Formula	Symmetry	Theory	Result
CrMn3Pt12	#123	r²SCAN	chromium electric field gradient (V_zz) 2.01 ×10²¹ V/m²; (V_xx − V_yy)/V_zz at the Cr site 0.00; size of the Cr NMR quadrupolar coupling C_Q 7.30 MHz; frequency of the uppermost Cr NQR line 3.65 MHz
LaYB12	#225	r²SCAN	formation energy per atom -0.54 eV/atom
YCoGa2	Cmmm	r²SCAN	nearest-neighbour Co–Ga distance 2.38 Å; nearest-neighbour Y–Ga distance 3.06 Å
CaGeF6	#148	r²SCAN	average electron effective mass 0.69 mₑ
Ti2Nb5	#139	r²SCAN	largest sphere-integrated spin magnetic moment 0.71 Bohr magnetons
YSc2Mg6	#191	r²SCAN	V/N 24.3 Å3/atom
Y3ZnAl3Sn2	#189	r²SCAN	average interband ε₂ between 800 and 2500 nm 23
K4U3MoO12	#139	r²SCAN+U	magnetic moment per atom 0.20 Bohr magnetons per atom
Ra2YbB6O12	R-3	HSE06	computed minimum direct band gap 1.55 eV; computed electronic band gap E_g with SOC included 0.94 eV; computed direct gap E_g,dir with spin-orbit coupling included 0.94 eV
Na2LiScF6	#14	r²SCAN	size of the Li NMR quadrupolar coupling C_Q 0.023 MHz; frequency of the uppermost Li NQR line 0.012 MHz; scandium electric field gradient (V_zz) 0.70 ×10²¹ V/m²; (V_xx − V_yy)/V_zz at the Sc site 0.54; size of the Sc NMR quadrupolar coupling C_Q 3.72 MHz; frequency of the uppermost Sc NQR line 0.773 MHz
LaCmCl6	#174	r²SCAN+rVV10	Cm-site μ_spin magnitude (incl. SO coupling) 6.61 Bohr magnetons
Y4Sb2PSe	#10	r²SCAN+rVV10	P 3p-band center vs. E_F (occupied states) -3.23 eV; Se 4p electron count per atom (filled states) 4.7; Se 4p-band center vs. E_F (occupied states) -4.85 eV